DFT results

HSE06 on r²SCAN geometries run on amorphous InGaZnO4 of low density (5.24 g/cm³), In atom (bonded to 6 O at 2.13 to 2.37 Å), defect-free, quenched sample 8 (remark: such values missed their lab check, which had only other elements; a learned potential made the glass) finished: ¹¹⁵In C_Q = 146 MHz